ZrTi2Pd4Sb4 [Pm]
functional: DFT (r2SCAN)
DOS(EF): 0.23 per eV per atom

MnAu2Zn2 [C2/m]
functional: DFT (r2SCAN)
DOS(EF): 0.22 per eV per atom

Ti10VBi5 [I422]
functional: DFT (r2SCAN)
DOS(EF): 0.73 per eV per atom

Cd₂F₉NaRb₃ [P3̄m1]
functional: DFT (r2SCAN)
DOS(EF): 0.21 per eV per atom

CoAl6 [Cmcm]
functional: DFT (r2SCAN)
DOS(EF): 0.42 per eV per atom

SrLa2MgIr [P4/mmm]
functional: DFT (r2SCAN)
DOS(EF): 0.52 per eV per atom

Ca2RhAuN [P4/mmm]
functional: DFT (r2SCAN)
DOS(EF): 0.35 per eV per atom

Ca4AgInN2 [Amm2]
functional: DFT (r2SCAN)
DOS(EF): 0.24 per eV per atom